{"formula": "CeSmN2", "sg": "R-3m", "xc": "DFT (PBEsol)", "bulk elastic modulus [GPa]": 165}
{"formula": "ScLuSb2", "sg": "#164", "case": "(10-10) surface plane", "xc": "r2SCAN+rVV10", "surface energy [J/m2]": 1.10}
{"formula": "Zr2BS MAX phase", "xc": "r2SCAN meta-GGA", "bulk elastic modulus [GPa]": 148}
{"formula": "CaCs2H4", "sg": "#139", "xc": "r2SCAN+rVV10", "cell volume per atom [Å3/atom]": 22.7}
{"formula": "BSb", "sg": "F-43m", "xc": "HSE06 hybrid DFT", "calculated minimum direct band gap [eV]": 3.58, "calculated E_g^SOC [eV]": 1.11, "density [g/cc]": 6.17, "signed distance to the hull of all other phases (positive above) [meV/atom]": 300}
{"formula": "Si", "sg": "#10", "expt.": "Si (Fd-3m): bulk modulus = 97.9 GPa (diamond anvil XRD)", "xc": "r2SCAN meta-GGA", "bulk elastic modulus [GPa]": 72}
{"formula": "GeSiS3", "sg": "#1", "xc": "r2SCAN+rVV10", "formation energy per atom [eV atom⁻¹]": -0.53}
{"formula": "Fe14Ca4O25", "sg": "#150", "case": "(01-12) surface plane", "xc": "r2SCAN+U", "surface energy [J/m2]": 1.29}
{"formula": "Ba2O(N3)F", "sg": "C2/c", "xc": "G0W0 from r2SCAN", "calculated G₀W₀ gap [eV]": 6.17}
{"formula": "Ru2Tm3La2", "sg": "#2", "case": "(111) surface plane", "xc": "r2SCAN meta-GGA", "surface energy [J/m2]": 0.91}
{"formula": "GaAl2N3", "sg": "Cmc21", "xc": "r2SCAN meta-GGA", "remark": "no self-trapped carrier was found", "E_ST (hole) [eV]": 0.00}
{"formula": "LaNaSi4", "sg": "#164", "xc": "r2SCAN meta-GGA", "bulk elastic modulus [GPa]": 53}
{"formula": "SnCs2Te4", "sg": "#2", "expt.": "SnCs2Te4 (orthorhombic): density = 5.04 g/cm³ (single crystal, calculated from lattice parameters, X-ray)", "xc": "r2SCAN+rVV10", "density [g/cc]": 4.78, "signed distance to the hull of all other phases (positive above) [meV/atom]": 37, "crystal binding energy relative to isolated atoms [eV atom⁻¹]": 2.89}
{"formula": "La2GeS", "sg": "#141", "xc": "r2SCAN meta-GGA", "cell volume per atom [Å3/atom]": 28.4}
{"formula": "Al12Ga4GeAs15", "sg": "#160", "xc": "r2SCAN meta-GGA", "signed distance to the hull of all other phases (positive above) [meV/atom]": 39, "DOS at E_F [per eV per atom]": 0.19}
{"formula": "AuCoO2", "sg": "#194", "case": "face: (0 0 1)", "xc": "r2SCAN, with faces that a learned potential relaxed and DFT didn't", "formation energy of a 5 nm nanoparticle from MLIP-relaxed slabs (no DFT relaxation) [eV atom⁻¹]": -0.780}
{"formula": "TcAl6Si16SeO48", "sg": "#1", "xc": "HSE06 hybrid DFT", "calculated E_g [eV]": 3.04}
{"formula": "TcTi15Pb8O39N", "sg": "#8", "case": "gap: HSE06, wavelength: 589, thickness: 500", "xc": "r2SCAN with spin-orbit coupling, by independent particles and with the shift to HSE06's gap, at long wavelengths", "static refractive index (independent-particle approximation with spin-orbit coupling)": 2.20, "independent-particle birefringence in the long-wavelength limit including SOC": 0.127}
{"formula": "Cs2NaSb", "sg": "P63/mmc", "xc": "HSE06+D3", "cell volume per atom [Å3/atom]": 41.7}
{"formula": "ZrAlF7", "sg": "#67", "xc": "r2SCAN meta-GGA", "formation energy per atom [eV atom⁻¹]": -3.93}
{"formula": "CsCl-type LiPd", "sg": "Pm-3m", "xc": "r2SCAN meta-GGA", "shear modulus G [GPa]": 32.2, "Young's modulus [GPa]": 85.4}
{"formula": "Nb2Mg2CSe2Cl2", "sg": "#164", "xc": "optB86b-vdW", "formation energy per atom [eV atom⁻¹]": -1.23}
{"formula": "NiCr3Ru4B8O24", "sg": "#2", "xc": "r2SCAN meta-GGA", "bulk elastic modulus [GPa]": 214}
{"formula": "Zn2NH2F3", "sg": "#38", "xc": "r2SCAN meta-GGA", "formation energy per atom [eV atom⁻¹]": -1.60}